{"compound": "a regular Ge-Ge bond with added H and OH near the interface of GeO2 on Ge(001)", "system": "1.1 Å into the Ge from interface 1", "method": "DFT-r2SCAN", "remark": "one site in one model; shallow levels aren't counted; a lower structure may be missing", "stable charge across the gap of Ge [e]": 0.00}
{"compound": "(Ge2O)≡Sb in place of (Ge2O)≡Ge• near the HfO2/Ge(001) interface", "system": "depth 0.3 Å in the Ge, lower (001) face against HfO2, interface 2", "method": "DFT-r2SCAN", "remark": "one site in one model; shallow levels aren't counted", "stable charge across the gap of Ge [e]": 0.00}